Calculated properties

Calculations on tetragonal BaNi$_2$As$_2$(1 0 3) (no spin) with r2SCAN yield a work function of 3.57 eV.

With r2SCAN+rVV10, we obtain for ordered LaSb$_{0.2}$As$_{0.8}$(0 0 1) [P4/nmm] a work function of 4.27 eV.

With r2SCAN, we obtain for Mo$_5$N$_6$(11$\bar{2}$0) [P6$_3$/mcm] a work function of 3.95 eV.

Calculations on the (0001) surface of CsPd2Ag [R-3m] with r2SCAN yield a work function of 2.16 eV.

With PBE, we obtain for LuSi(1 1 1) [Cmcm] a work function of 3.84 eV.

With r2SCAN+rVV10, we obtain for ThPtAuGe$_2$(1 0 0) [I4mm] a work function of 4.29 eV.

Calculations on the (001) surface of CaRh2Si2 [I4/mmm] (another cut) with r2SCAN yield a work function of 2.42 eV.

Calculations on the (100) surface of rock-salt ThN [Fm-3m] with r2SCAN yield a work function of 2.23 eV. Measurements on ThN (Fm-3m) find a work function of 3.1 eV.

With PBE, we obtain for Sr$_5$Al$_9$(0001) [R$\bar{3}$m] a work function of 2.53 eV.

With PBE, we obtain for Ba$_2$CaScSi$_2$(0 0 1) [P$\bar{4}$m2] a work function of 1.92 eV.

With r2SCAN, we obtain for L21 Ni$_2$TaGa(1 1 1) (no spin) a work function of 4.87 eV.

Calculations on AcPd$_2$Al(10$\bar{1}$4) [R$\bar{3}$m] with r2SCAN yield a work function of 3.25 eV.